Within r2SCAN ΔSCF, an O atom (of a hydroxyl; neighbours Zn at 1.96 Å (which has 4 O), In at 2.30 Å (6 O), In at 2.30 Å (5 O); H at 0.975 Å; 0.98 Å from the defect) at interstitial H (charge +1; as a hydroxyl; nearest metals In at 2.6 Å, Zn at 2.6 Å, In at 2.7 Å, In at 2.7 Å and In at 3.0 Å) in indium zinc oxide (amorphous, 2 In per 1 Zn) (remark: a learned potential made the glass; includes a lasting rearrangement of the glass; without the cell's charged background, about 0.2 eV higher per unit of positive charge) is found to have an O 1s binding energy relative to the average for oxygen in the defect-free film of 1.89 eV.

An O atom (of a hydroxyl; neighbours Ga at 1.91 Å (which has 4 O), Ga at 1.95 Å (5 O); H at 0.992 Å; 0.99 Å from the defect) at interstitial H (charge +1; as a hydroxyl; nearest metals Ga at 2.3 Å, Ga at 2.5 Å, Ga at 2.6 Å, Ga at 2.7 Å and Ga at 2.9 Å) in indium gallium oxide (amorphous, 1 In per 5 Ga) was studied in HSE06 ΔSCF on r2SCAN geometries (remark: a learned potential made the glass; without the cell's charged background, about 0.2 eV higher per unit of positive charge), where its O 1s binding energy relative to the average for oxygen in the defect-free film equals 1.60 eV.

An O atom (neighbours Zn at 1.94 Å (which has 3 O), Zn at 2.01 Å (4 O), Zn at 2.02 Å (4 O), Zn at 2.15 Å (4 O); 1.52 Å from the defect) at an O vacancy (charge +2; the missing O was bonded to 4 Zn; nearest metals Zn at 1.8 Å, Zn at 1.9 Å, Zn at 2.0 Å, Zn at 2.1 Å and Zn at 3.0 Å) in amorphous In-Zn oxide (In:Zn = 1:3) was studied in LAK ΔSCF on r2SCAN geometries (remark: not checked against measurements; a learned potential made the glass; without the cell's charged background, about 0.2 eV higher per unit of positive charge), where its O 1s binding energy relative to the average for oxygen in the defect-free film equals 0.58 eV.

Within r2SCAN ΔSCF on HSE06 geometries, an O atom (bonded to 2 Si at 1.64 to 1.65 Å with an angle of 113°; 3.2 Å from the defect's centre; 5.2 Å into the amorphous SiO2 from the interface) at an O vacancy with added H (charge +1; 5.7 Å into the amorphous SiO2 from the interface) in a stack of a-SiO₂/a-InGaZnO₄ stack (model 2) (remark: atoms' shifts narrowly missed their lab check; one small model of the interface; includes this model's interface dipole) is found to have a ΔEB(O 1s) referenced to the average line position inside the a-InGaZnO₄ layer without the defect of 2.56 eV.